formula	symmetry	case	functional	remark	result
InZnBa	C2/m	-	r²SCAN+SOC	-	density of states N(E) averaged over approximately EF ± 0.4 eV 0.634 states/eV per atom
Pt2PdRh3La3Ca3	C2	-	DFT-HSE06	-	theoretical band gap Eg 0.00 eV
HgNa2SiSe4	I-42m	-	DFT-HSE06	without LO-TO splitting	highest phonon wavenumber at q = 0 (without LO–TO splitting) 437 cm^-1
Sc2NaRbS4	P-6m2	-	PET-OMAD-S (machine-learned potential)	-	compression modulus 52 GPa
Zn2Y3	Cmmm	-	DFT-r2SCAN	-	density of states N(E) averaged over approximately EF ± 0.2 eV 1.193 states/eV per atom; ħω_p (directional average) 3.173 eV; ρ0λ averaged over transport directions 16.20 10⁻¹⁶ Ω m²
AlCuNiNb	P-6m2	-	r²SCAN+SOC	-	density of states N(E) averaged over approximately EF ± 0.2 eV 0.443 states/eV per atom
quaternary Heusler MnCoNiSn	F-43m	+0.5% biaxial strain in the (001) plane	AM05	-	density of states N(E) averaged over approximately EF ± 0.2 eV 0.866 states/eV per atom; average band velocity magnitude at EF 3.264 10⁵ m/s; spin polarization near EF -44.02 %; largest atomic spin magnetic moment 3.319 μ_B; E_strain 0.007 meV atom⁻¹; half-trace of the in-plane stress tensor (compression negative) 0.090 GPa
LiC2O2	C2/m	+2% biaxial strain in the (010) plane	DFT-PBEsol	-	E_strain 2.568 meV atom⁻¹; half-trace of the in-plane stress tensor (compression negative) 1.803 GPa